Calculated properties

HSE run on NaCl-type PrBi, holes finished: Seebeck coefficient at 900 K and a carrier concentration of 1e+18 cm⁻³ = -10 uV/K, Seebeck coefficient at 900 K and a carrier concentration of 1e+19 cm⁻³ = -10 uV/K, Seebeck coefficient at 900 K and a carrier concentration of 1e+20 cm⁻³ = -7 uV/K, Seebeck coefficient at 900 K and a carrier concentration of 1e+21 cm⁻³ = 22 uV/K
HSE run on Zn3(AsO4)2·8H2O in No. 12 finished: ε_inf = 2.70, real part of the refractive index = 1.64, birefringence Δn = 0.054, sub-gap reflectivity R = 0.059, high-frequency polarizability α_∞ = 26.2 Å³ per formula unit [measured: refractive index = 1.638 (koettigite, at 589 nm)]